Calculated properties

At the DD-RSH-CAM level, the point defect Al_Ti in orthorhombic TiSn7O16 [Immm, no. 71] (remark: further charges may be stable) shows a transition level above valence band (0/-1) of 1.83 eV and a transition level below conduction band (0/-1) of 2.74 eV.
According to r2SCAN, the orthorhombic copper selenophosphate (100) surface [Pmn21, no. 31] (a half-occupied layer of Cu2Se2 termination above CuPSe2, from the bulk band edges) has an electron affinity of 5.1 eV.
According to HSE06, N vacancy in Be2PN3 [Cmc21] (site 8b at 0.16 0.17 0.38) (remark: further charges may be stable) has a transition level above valence band (-1/-3) of 4.96 eV and a transition level below conduction band (-1/-3) of 1.37 eV.
At the r2SCAN with HSE06 band edges level, the point defect Hf_Ba in rhombohedral BaHf(BO3)2 [R-3c, no. 167] (in the growth limit that most favours this defect) shows a formation energy with Fermi level at valence band top (charge -4) of 27.74 eV.
At the r2SCAN+rVV10 level, cubic Pb7SnTe8 [Fm-3m, no. 225] shows a nearest neighbours (Sn–Te) of 3.20 Å and a nearest neighbours (Pb–Te) of 3.24 Å.
At the r2SCAN+U level, Mn2FeWO6 [P1] shows a net moment of 0.0 μB per atom.
According to r2SCAN, the (201) surface of Dy2O3 [Ia-3] (ending in O over Dy, DyO2, 2 O and O, from the bulk band edges) (remark: 4f levels left out) has an electron affinity of 1.6 eV.
According to r2SCAN with HSE06 band edges, the point defect H_i in tetragonal BaSr2AlO4F [I4/mcm, no. 140] (in the growth limit that most favours this defect) has a formation energy with Fermi level at valence band top (charge +1) of -1.85 eV and a formation energy with Fermi level at valence band top (charge -1) of 6.29 eV.
At the r2SCAN level, the neutral point defect V_Ru in cubic Ru2CrSn [Fm-3m, no. 225] (in the ruthenium-rich limit) shows a defect formation energy of 1.3 eV.
At the r2SCAN level, the T-Mg3Mn2Al18 (111) surface (3 Al termination above 3 Al and 6 Al) shows a work function of 4.3 eV.
According to DD-RSH-CAM, the point defect H_i in cubic SiAs4Se8 [F-43m, no. 216] has a transition level above valence band (+1/0) of 1.00 eV and a transition level below conduction band (+1/0) of 0.00 eV.
According to HSE06, the point defect K_Ba in rhombohedral Ba2MgB6O12 [R-3, no. 148] (remark: further charges may be stable) has a transition level above valence band (0/-1) of 0.65 eV and a transition level below conduction band (0/-1) of 6.54 eV.
At the RPA+ on HSE06's orbitals level, H migration by the interstitial mechanism in Cu2O (cuprite, charge +1) (remark: this method missed its lab check) shows a migration barrier (in all three dimensions) of 0.21 eV.
At the r2SCAN level, a random mixed crystal of CrFeB [I4/mcm, no. 140] shows a volume of 9 Å³ per atom.
According to r2SCAN, the neutral point defect V_Co in cubic Co2TiSi [Fm-3m, no. 225] (in the cobalt-rich limit) has a unrelaxed formation energy of 1.44 eV and a change of net moment of -3 μB.
At the r2SCAN level, the monoclinic Sr2ScIrO6 (001) surface [C2/m, no. 12] (a half-occupied layer of Sc termination above O) shows a surface energy of 1.7 J/m².
According to r2SCAN+rVV10, monoclinic Sr2Pd [C2/m, no. 12] has a layer thickness between outermost nuclei of 3.54 Å, a layer spacing in the crystal of 6.96 Å and a shortest contact between layers of 4.31 Å.
At the r2SCAN+U level, the rhombohedral CoRuF6 (01-12) surface [R-3, no. 148] (a half-occupied layer of F termination above 2 F, CoRu, 2 F, 2 F and 2 F) shows a surface energy of 0.3 J/m².
At the r2SCAN+rVV10 with HSE06 band edges level, the point defect V_H in rock-salt rubidium hydride [Fm-3m, no. 225] (μi fixed by the host's decomposition phases) shows a formation energy with Fermi level in mid gap of 0.03 eV.
At the r2SCAN level, a dilute Co impurity in tetragonal Zr2TaRu5Si2 [P4/mbm, no. 127] (remark: it replaces Ru; with a chemical potential of -0.37 eV for the replaced atom) shows a heat of solution from its element of -0.07 eV.
At the r2SCAN with HSE06 band edges level, the point defect N_O in trigonal BaCa2MgSi2O8 [P-3, no. 147] (on the 6g position, fractional coordinates 0.12, 0.35, 0.68) shows a unpaired electrons (charge +1) of 2, a unpaired electrons (charge 0) of 1 and a unpaired electrons (charge -1) of 0.00.
At the r2SCAN level, the rhombohedral VCo2Ni (10-11) surface [R-3m, no. 166] (a half-occupied layer of Ni termination above 2 Co) shows a surface energy of 2.8 J/m².
At the r2SCAN level, the orthorhombic Li2Nd2Si3 (001) surface [Cmcm, no. 63] (Li termination above Si) shows an outer atoms move out from slab middle (Li) of 0.24 Å.
According to HSE06, As vacancy in CaAl2Si2-type BaMg2As2 [P-3m1] (remark: further charges may be stable) has a transition level above valence band (+3/+2) of 0.01 eV, a transition level below conduction band (+3/+2) of 1.66 eV, a transition level above valence band (+2/+1) of 0.45 eV, a transition level below conduction band (+2/+1) of 1.22 eV, a transition level above valence band (+1/0) of 1.64 eV and a transition level below conduction band (+1/0) of 0.03 eV.